DFT results

Ru2Si (#62), Ru self-interstitial, one host Si atom pushed out of its lattice position | RPBE + dilute-defect thermodynamics (remark: not checked against measurements; may depend on the cell's size) | effective formation energy at low temperature (stoichiometric crystal): 3.37 eV
ZrSi2 (#63), missing Si atom, Si (4c), 1NN: Si, 2.60 Å | PBEsol + dilute-defect thermodynamics (remark: not checked against measurements) | effective formation energy at low temperature (stoichiometric crystal): 1.65 eV
Al6Re (Cmcm), Al on Re's site | RPBE + dilute-defect thermodynamics (remark: not checked against measurements) | effective formation energy at low temperature (stoichiometric crystal): 1.17 eV
Al3Nb (#139), missing Al atom, 4d Wyckoff site of Al, TiAl3 structure type, Pearson symbol tI8 | RPBE + dilute-defect thermodynamics (remark: not checked against measurements) | effective formation energy at low temperature (stoichiometric crystal): 2.06 eV
Al3Ta (#139), antisite Ta on the Al sublattice, 4d Wyckoff site of Al, TiAl3 structure type, Pearson symbol tI8 | PBEsol + dilute-defect thermodynamics (remark: not checked against measurements) | effective formation energy at low temperature (stoichiometric crystal): 1.72 eV
Al3Li (Pm-3m), Li vacancy | RPBE + dilute-defect thermodynamics (remark: not checked against measurements; defects are too plentiful for the dilute model) | effective formation energy at low temperature (stoichiometric crystal): 0.56 eV
CaSi2 (#166), missing Ca atom | RPBE + dilute-defect thermodynamics (remark: not checked against measurements) | effective formation energy at low temperature (stoichiometric crystal): 0.75 eV
CaSi (#63), silicon displaced off-center from the calcium lattice site | r²SCAN + dilute-defect thermodynamics (remark: not checked against measurements) | effective formation energy at low temperature (stoichiometric crystal): 2.33 eV
Al3Y (#194), missing Y atom | r²SCAN + dilute-defect thermodynamics (remark: not checked against measurements) | effective formation energy at low temperature (stoichiometric crystal): 1.81 eV
Mo3Si (#223), antisite Mo on the Si sublattice | RPBE + dilute-defect thermodynamics (remark: not checked against measurements) | effective formation energy at low temperature (stoichiometric crystal): 1.73 eV
PdSi (#62), antisite Si on the Pd sublattice | RPBE + dilute-defect thermodynamics (remark: not checked against measurements) | effective formation energy at low temperature (stoichiometric crystal): 1.19 eV
Ni2Si (#62), missing Ni atom, Ni 4c site with nearest-neighbor Si at 2.32 Å | PBEsol + dilute-defect thermodynamics (remark: not checked against measurements) | effective formation energy at low temperature (stoichiometric crystal): 1.00 eV
CoSi2 (#225), missing Co atom | r²SCAN + dilute-defect thermodynamics (remark: not checked against measurements) | effective formation energy at low temperature (stoichiometric crystal): 0.88 eV
AuAl2 (Fm-3m), Al vacancy | r²SCAN + dilute-defect thermodynamics (remark: not checked against measurements) | effective formation energy at low temperature (stoichiometric crystal): 1.49 eV
YSi (#63), Y self-interstitial | PBEsol + dilute-defect thermodynamics (remark: not checked against measurements) | effective formation energy at low temperature (stoichiometric crystal): 6.22 eV
Al4Ca (#139), antisite Al on the Ca sublattice | r²SCAN + dilute-defect thermodynamics (remark: not checked against measurements) | effective formation energy at low temperature (stoichiometric crystal): 1.13 eV
CoSi (#198), missing Si atom | RPBE + dilute-defect thermodynamics (remark: not checked against measurements; it's magnetic in only some functionals) | effective formation energy at low temperature (stoichiometric crystal): 1.47 eV
RuAl (Pm-3m), interstitial Al, having pushed one Ru off its site | PBEsol + dilute-defect thermodynamics (remark: not checked against measurements; may not be converged with the cell's size; may depend on the cell's size) | effective formation energy at low temperature (stoichiometric crystal): 5.77 eV
Pd2Al3 (#164), missing Pd atom | r²SCAN + dilute-defect thermodynamics (remark: not checked against measurements) | effective formation energy at low temperature (stoichiometric crystal): 1.03 eV
Ta2Si (#140), missing Si atom | PBEsol + dilute-defect thermodynamics (remark: not checked against measurements) | effective formation energy at low temperature (stoichiometric crystal): 2.51 eV
Al8Mo3 (#12), missing Al atom, Al(4i), nearest neighbor Al at 2.68 Å, β = 101° | r²SCAN + dilute-defect thermodynamics (remark: not checked against measurements) | effective formation energy at low temperature (stoichiometric crystal): 2.33 eV
Pt2Si (I4/mmm), Pt on Si's site | RPBE + dilute-defect thermodynamics (remark: not checked against measurements) | effective formation energy at low temperature (stoichiometric crystal): 2.58 eV
OsAl (Pm-3m), interstitial Os | PBEsol + dilute-defect thermodynamics (remark: not checked against measurements; a host atom left its site as it relaxed; may not be converged with the cell's size) | effective formation energy at low temperature (stoichiometric crystal): 6.68 eV
RhSi (#198), antisite Rh on the Si sublattice | RPBE + dilute-defect thermodynamics (remark: not checked against measurements) | effective formation energy at low temperature (stoichiometric crystal): 1.98 eV